DFT results

| Crystal | System | Theory | Remark | Result |
|---|---|---|---|---|
| amorphous Si3N4 with 4.3 NH2 and 4.3 NH per nm², carrying the product of Ru(tmm)(CO)3 → Ru(tmm)(CO)2* + CO | reaction Ru(tmm)(CO)2* + H2 → Ru(tmm)(CO)2(H2) (which leaves the surface), 1.16 nm² cell | rev-vdW-DF2//r²SCAN+rVV10 | not checked against measurements; a higher saddle may lie on the way; its edge-sharing tetrahedra may be unusually reactive; one patch of a glass that a learned potential made; the slab has a lower form | activation barrier from the adsorbed state 0.94 eV; energy of the transition state with respect to the separated reactants 0.85 eV |
| bond-switching model of amorphous SiO$_2$ at normal density | reaction Si-O + NH3 → Si-NH2 + H-O of one molecule with one Si-O bond, mean over 3 typical bonds | r²SCAN+rVV10 | barely checked against measurements; the glass is a bond-switching model; probably about 0.2 eV too low, to judge by coupled cluster on molecules; at some sites the attacked bond doesn't fully break; at some sites it includes the molecule's move from another atom, where it may react more easily | transition-state energy above the molecule's lowest state beside the bond 2.07 eV |
| Si0.5Ge0.5(100)-(2×1), with one H on each dimer atom | etch step (*GeH)(*Si)2SiH + H2O(g) → (*Si)2SiH(OH) + *GeH2 (H2O breaking the Si-Ge dimer bond), at the Si that starts bonded to H at 1.49, Si at 2.35, Si at 2.36 and Ge at 2.46 Å, whose 2.46 Å bond breaks, 1.22 nm² cell | rev-vdW-DF2//r²SCAN+rVV10 | r2SCAN+rVV10 missed its lab check on barriers; one random arrangement of the alloy | activation energy from the adsorbed state 1.02 eV; energy of the transition state with respect to the infinitely separated reactants 0.85 eV; energy barrier for the reverse reaction 1.50 eV; overall reaction barrier, taken as the greatest climb from any state to one after it 1.02 eV |
| Ru(0001) with 4.0 F/nm² on the terrace | etch step *RuOF2 + *F → RuOF3(g) (the Ru is an adatom, and takes F from the terrace), 1.01 nm² cell | rev-vdW-DF2//r²SCAN+rVV10 | not checked against measurements; other bonds change too | activation energy barrier 0.44 eV; E$_a$,rev (from the adsorbed products) 0.37 eV |
| HfF$_4$(100) | ligand transfer F* + AlCl(CH3)2 → CH3* + AlFCl(CH3), which hands CH3 to a top Hf atom (originally bonded to 6 F), 1.52 nm² cell | HSE06-D3(BJ)//r²SCAN+rVV10 | r2SCAN+rVV10 missed its lab check on barriers; a higher saddle may lie on the way; a lower path may exist; the barrier may be largely the molecule's release from another site | activation energy from the adsorbed state 1.28 eV; E$_{TS}$ − E$_{separated}$ reactants -0.46 eV; E$_a$,rev (from the adsorbed products) 1.00 eV; overall barrier including desorption (largest rise from any state to a later one) 2.06 eV |
| hydroxylated HfO$_2$ (monoclinic) ($\bar{1}$11), 2.3 terminal + 2.3 bridging OH/nm^2 | reaction O-H* + O-Hf(NEt2)3* → (O)2Hf(NEt2)2* + HNEt2 (later ligand exchange; following O-H* + Hf(NEt2)4 → O-Hf(NEt2)3* + HNEt2; the grafted Hf is bonded to two O of the surface), 1.31 nm² cell | HSE06-D3(BJ)//r²SCAN+rVV10 | r2SCAN+rVV10 missed its lab check on barriers; a higher saddle may lie on the way | barrier height 0.77 eV; activation energy of the reverse reaction starting from the adsorbed products 0.46 eV; overall energy barrier including desorption (largest rise from any state to a later one) 1.25 eV |
| adsorbate-free GaSb(110) | reaction Si (adatom) + Ga (top layer) → Si (top layer) + Ga (adatom) (an adatom's exchange into the top layer), 1.58 nm² cell | RPBE//r²SCAN+rVV10 | not checked against measurements | energy barrier measured from an intermediate 0.61 eV; activation energy for the back reaction 1.32 eV |
| amorphous Al2O3 with 7.2 OH per nm² | reaction O-H* + SiH2Cl2 → O-SiH2Cl* + HCl, 1.11 nm² cell | ωB97M-V//r²SCAN+rVV10 | r2SCAN+rVV10 missed its lab check on barriers; includes a surface proton's move; one patch of a glass that a learned potential made; other bonds change too; the saddle covers only part of the step; the slab has a lower form | activation barrier from the adsorbed state 0.18 eV |
| hydroxylated m-ZrO$_2$($\bar{1}$11), bridging OH coverage 4.5 nm⁻² | reaction O-H* + HfI4 → O-HfI3* + HI, 1.33 nm² cell | HSE06-D3(BJ)//r²SCAN+rVV10 | r2SCAN+rVV10 missed its lab check on barriers; a lower path may exist; includes a rearrangement of the surface; other bonds change too | activation barrier from the adsorbed state 1.37 eV |
| Cu(111) (clean surface) | reaction AlMe2(OiPr) → AlMe2* + OiPr* (AlMe2(OiPr) = isopropoxodimethylaluminium), 0.88 nm² cell | r²SCAN+rVV10 | this method missed its lab check on barriers | activation barrier from the adsorbed state 0.77 eV; energy of the transition state with respect to the separated reactants -0.79 eV |
| hydrogen-covered 4H-SiC(11$\bar{2}$0) | reaction H* + H* → H2(g) (recombinative desorption) at two bonded surface atoms (Si-H and C-H), 1.07 nm² cell | r²SCAN+rVV10 | this method missed its lab check on barriers | barrier height 3.48 eV; activation energy of the reverse reaction starting from the adsorbed products 0.51 eV |
| hydrogenated amorphous silicon, with 10% H (modelled as H12Si108) | reaction Si-Si + H2O → Si-OH + H-Si of one molecule with one Si-Si bond, at one 2.43 Å bond picked for a low transition state and for a low product, with the attacked Si bonded to 4 Si, and the leaving Si to 4 Si at angles of 62°, 91° and 119° to the bond | PBE0-D3(BJ) on r²SCAN+rVV10 geometries | barely checked against measurements; a learned potential made the glass; probably about 0.2 eV too low, to judge by coupled cluster on molecules; the highest of 2 saddles | transition-state energy above the molecule's lowest state beside the bond 0.57 eV |
| otherwise clean Si(001)-2×1 | reaction Ga(C2H5)2* → GaC2H5* + H* + C2H4(g) (β-hydride elimination; the group's β H atom goes to a surface Si atom that is three or more bonds from its site) at the two atoms of one dimer (Si-Ga(C2H5)2 and Si-H), 2.36 nm² cell | RPBE//r²SCAN+rVV10 | not checked against measurements; the surface rearranged as it relaxed | E$_{act}$, measured from the start of the reaction coordinate 0.40 eV; activation energy of the reverse reaction starting from the adsorbed products 0.74 eV |
| otherwise hydrogen-covered germanium (110) surface | reaction P(SiH3)3(g) → P(SiH3)2* + SiH3* (dissociative adsorption) at two bonded surface atoms (bare Ge and bare Ge), 1.36 nm² cell | r²SCAN+rVV10 | this method missed its lab check on barriers | activation energy from the adsorbed state 0.33 eV; E$_{TS}$ − E(separated reactants) -0.62 eV; activation energy for the back reaction 0.94 eV; effective energy barrier (largest climb from any state to any later state on the path) 0.33 eV |
| a-WO$_3$ surface (4.1 OH nm⁻²) representing the native oxide of tungsten | reaction O-H* + MoCp2H2 → O-MoH(C5H5)2* + H2 (MoCp2H2 = bis(cyclopentadienyl)dihydridomolybdenum), 1.46 nm² cell | HSE06-D3(BJ)//r²SCAN+rVV10 | r2SCAN+rVV10 missed its lab check on barriers; from a constrained structure, not a true saddle; its electronic state is in doubt; one patch of a glass that a learned potential made | activation barrier from the adsorbed state 2.72 eV; energy of the transition state with respect to the separated reactants 1.35 eV |
| H-covered (0001) surface of GaN | reaction NH2(g) + H* → NH3(g) (abstraction by a radical) at a surface Ga atom, H on three top atoms in four, 1.05 nm² cell | rev-vdW-DF2//r²SCAN+rVV10 | r2SCAN+rVV10 missed its lab check on barriers | activation energy from the adsorbed state -0.01 eV; E$_{TS}$ − E(separated reactants) -1.75 eV; activation energy of the reverse reaction starting from the adsorbed products 1.42 eV; overall energy barrier including desorption (largest rise from any state to a later one) 1.73 eV |